[r²SCAN] SiO₂ [P4₁2₁2], α-cristobalite, shear on (001) along [010], other stresses relaxed: true shear stress at a shear strain of 1.4% = 1.04 GPa, true shear stress at a shear strain of 2.4% = 1.85 GPa, true shear stress at a shear strain of 3% = 2.24 GPa, true shear stress at a shear strain of 3.5% = 2.63 GPa, true shear stress at a shear strain of 4.4% = 3.23 GPa, true shear stress at a shear strain of 5.2% = 3.80 GPa
[r²SCAN] ZrN [Fm3̄m], fully relaxed (110)[001] shear deformation: true shear stress at a shear strain of 21% = 29.7 GPa, true shear stress at a shear strain of 24.5% = 35.1 GPa, true shear stress at a shear strain of 28% = 40.0 GPa, true shear stress at a shear strain of 31.5% = 44.5 GPa
[r²SCAN] MoP [P6̄m2], WC structure, sheared on the (0001) plane in the [11̄00] direction, all other stresses zero: true shear stress at a shear strain of 1.4% = 2.45 GPa, true shear stress at a shear strain of 3.5% = 6.07 GPa, true shear stress at a shear strain of 7% = 11.8 GPa, true shear stress at a shear strain of 10.5% = 16.6 GPa, true shear stress at a shear strain of 14% = 20.2 GPa, true shear stress at a shear strain of 17.5% = 21.7 GPa
[RPBE] ZnO [P6₃mc], wurtzite, (0001)[11̄00] shear under constant 2 GPa hydrostatic tension, other stress components relaxed, stress and strain relative to the hydrostatic state: true shear stress at a shear strain of 21% = 6.87 GPa, true shear stress at a shear strain of 24.5% = 7.59 GPa, true shear stress at a shear strain of 28% = 8.15 GPa, true shear stress at a shear strain of 31.5% = 8.53 GPa, true shear stress at a shear strain of 33.6% = 8.62 GPa, true shear stress at a shear strain of 35% = 8.62 GPa
[GGA-PBEsol] Ni [Fm3̄m], fully relaxed (110)[001] shear deformation (remark: past the first instability in PBEsol): true shear stress at a shear strain of 17.5% = 23.1 GPa, true shear stress at a shear strain of 21% = 26.4 GPa, true shear stress at a shear strain of 24.5% = 29.0 GPa, true shear stress at a shear strain of 28% = 30.8 GPa, true shear stress at a shear strain of 30% = 31.0 GPa, true shear stress at a shear strain of 31.5% = 30.9 GPa
[r²SCAN] IrAl₃ [P6₃/mmc], Na₃As structure, sheared on the (112̄0) plane in the [11̄00] direction, all other stresses zero: true shear stress at a shear strain of 18.7% = 8.65 GPa, true shear stress at a shear strain of 19.2% = 8.68 GPa, true shear stress at a shear strain of 19.7% = 8.40 GPa, true shear stress at a shear strain of 20.1% = 4.48 GPa, true shear stress at a shear strain of 21% = 3.35 GPa
[RPBE] CuPd [Pm3̄m], fully relaxed (110)[11̄1] shear deformation (remark: so low a stress is rough, and there may be a later peak; past the first instability in r2SCAN): true shear stress at a shear strain of 7% = 0.98 GPa, true shear stress at a shear strain of 8.8% = 1.04 GPa, true shear stress at a shear strain of 9.6% = 1.06 GPa, true shear stress at a shear strain of 10.5% = 1.04 GPa, true shear stress at a shear strain of 11.4% = 1.03 GPa, true shear stress at a shear strain of 12.2% = 0.90 GPa
[GGA-PBEsol] PdSi [Pnma], MnP prototype, b < a < c setting, pure shear stress on (010) along [100], other strains free to relax: true shear stress at a shear strain of 19.1% = 9.95 GPa, true shear stress at a shear strain of 21% = 9.87 GPa, true shear stress at a shear strain of 24.5% = 9.38 GPa